Simulation summary

Calculations on the (110) surface plane of MgHf2Ir3 (P4/mmm) (4.4 Å slab) with MACE-MPA-0 (machine-learned potential) yield a surface energy γ of 1.5 J m⁻².
Calculations on the (100) surface of NbMoN (P4/nmm) (7.7 Å film) with TM yield an electronic density of states near the Fermi level (within about 0.2 eV) of 0.679 states/eV per atom.
With DFT-HSE06, we obtain for a neutral Pb-on-Ge antisite (Pb_Ge) (site 2 of 3) in PbGe4O9 (C2) (supercell of 28 atoms) a calculated widest band gap in the vicinity of the Fermi level of 4.165 eV and a calculated HOMO-LUMO energy gap ΔEHL of 4.165 eV.
With PET-OMAD-S (machine-learned potential), we obtain for ScZrP2 (R-3m) a bulk modulus of 120 GPa.
With DFT-HSE06, we obtain for V3W2Mo3 (Immm) (remark: doubtful: it includes the strain energy of another functional's geometry) a formation energy of -0.1 eV per atom.
With DFT-HSE06, we obtain for BaSr4O5 (C2/m) a formation energy of -2.7 eV per atom.
With DFT-HSE06, we obtain for the (001) surface plane of V10Mn (C2/m) (9.7 Å slab) a work function Φ of 3.9 eV.
With vdW-DF-C09, we obtain for the (110) surface of Ni4InSb (Cmcm) (10.9 Å film) (remark: doubtful: it includes the strain energy of another functional's geometry) a surface energy γ of 2.0 J m⁻².
With DFT-r2SCAN, we obtain for In4Ga4PSb7 (Pm) a cell length a of 6.260 Å, a cell parameter along the b axis of 4.426 Å and a lattice constant c of 17.68 Å.
With DFT-PBEsol, we obtain for Nb2V3Ru3 (Cmmm) an electronic density of states near the Fermi level (within about 0.4 eV) of 0.973 states/eV per atom and an excess enthalpy over a mechanical mixture of Cmmm V5Ru3 and Cmmm Nb5Ru3 of 43.76 meV/atom.
Calculations on Co incorporated on the Ge sublattice (Co_Ge) in alpha-cristobalite GeO2 (P41212) (substitution level 1/8) with DFT-r2SCAN yield an energy of substitution of 3.4 eV.
With DFT-HSE06, we obtain for Ag incorporated on the Rh sublattice (Ag_Rh) (site 2 of 3) in Sr2MgRh4As3 (C222) (substitution level 1/12) an electronic density of states near the Fermi level (within about 0.4 eV) of 0.421 states/eV per atom.
With PBEsol+DMFT, we obtain for Sc2FeAl4Ge2 (I4/mmm) a calculated bandgap energy of 0.0 eV.
With DFT-HSE06, we obtain for the (110) surface plane of ZrAuIn (F-43m) (6.8 Å slab) a calculated bandgap energy of 0.0 eV.
Calculations on Cs4Zn3CdAs4 (I-42m) with DFT-PBEsol yield a volume per atom of 28 Å^3/atom.
With TASK, we obtain for the (101) surface plane of BaLa4 (I4/mmm) (3.7 Å slab) a work function Φ of 2.3 eV.
Calculations on the (11-20) surface plane of LiCrSe2 (R-3m) (14.6 Å slab) with HISS yield a max. atomic spin moment ms of 3.246 Bohr magnetons.
With PET-OMat-S (machine-learned potential), we obtain for ScZrNi4Al2 (P-6m2) a bulk modulus of 132 GPa.
With DFT-r2SCAN, we obtain for Cu incorporated on the Cd sublattice (Cu_Cd) (site 5 of 7) in Cd7Se6Te (R3m) (substitution level 1/21) an energy of substitution of 1.8 eV.
Calculations on Li3PS3O (Cm) with DFT-PBEsol yield a volume per atom of 17 Å^3/atom.
Calculations on the (110) surface plane of AgBi2F8 (C2/m) (3.5 Å slab) with GAM yield a work function Φ of 6.7 eV.
Calculations on a neutral Mn-site vacancy (V_Mn) in Mn2Cr3AlS8 (R-3m) (pure-element reservoirs, 28-atom supercell) with SevenNet-l3i5 (machine-learned potential) yield a formation energy of 1.7 eV.
Calculations on the (001) surface plane of Tl2ZnF4 (I4/mmm) (13.8 Å slab) with HISS yield a conduction band minimum below the vacuum level of 1.7 eV.
With SevenNet-0 (machine-learned potential), we obtain for MgZn3S2TeSe (Pm) a volume per atom of 24 Å^3/atom.
Calculations on BaAgF5 (P-1) with vdW-DF2 yield a calculated widest band gap in the vicinity of the Fermi level of 4.452 eV and a calculated HOMO-LUMO energy gap ΔEHL of 1.189 eV.
Calculations on the (010) surface of Fe4ZnGa (C2/m) (6.0 Å film) with optB88-vdW yield an electronic density of states near the Fermi level (within about 0.2 eV) of 0.784 states/eV per atom, a near-EF spin polarization of -36.59 % and a max. atomic spin moment ms of 2.610 Bohr magnetons.
With DFT-HSE06, we obtain for BaAu2AgGa (I-4m2) a calculated bandgap energy of 0.0 eV.
With BEEF-vdW, we obtain for the (101) surface of BaRh2Ge2 (I4/mmm) (7.9 Å film) a work function Φ of 4.0 eV.
With DFT (LDA), we obtain for the (110) surface of NbMnFeAl (F-43m) (10.4 Å film) a work function Φ of 4.8 eV.
With r2SCAN+rVV10, we obtain for the (0001) surface plane of Sc4Pd2Ag (R-3m) (14.8 Å slab) a work function Φ of 2.8 eV.
Calculations on Ir incorporated on the Ti sublattice (Ir_Ti) in ecandrewsite (ZnTiO3) (substitution level 1/8) with DFT-HSE06 yield an energy of substitution of 8.3 eV.
With SevenNet-0 (machine-learned potential), we obtain for a neutral Ti-on-Co antisite (Ti_Co) (8-fold site) in Ti2Co4Al3 (P-3m1) (pure-element reservoirs, 36-atom supercell) a formation energy of 1.1 eV.